Calculated properties

InGaZnO4 with an amorphous structure, O vacancy holding one H (charge 0; as H on metal; the missing O was bonded to 1 In and 3 Zn; nearest metals Zn at 1.7 Å, Zn at 1.9 Å, Zn at 2.6 Å, In at 2.7 Å and Ga at 3.2 Å)
functional: LAK on r2SCAN geometries
remark: not checked against measurements; a learned potential made the glass; this form is never the stable one in HSE06
standard deviation of the complete electron paramagnetic resonance line shape from hyperfine coupling to indium, gallium and hydrogen nuclei: 126.7 mT
overall ESR hyperfine broadening from In, Ga and H nuclei (standard deviation σ, single dominant nucleus excluded): 11.0 mT
fractional spin participation ratio in a supercell of approximately 170 atoms: 0.040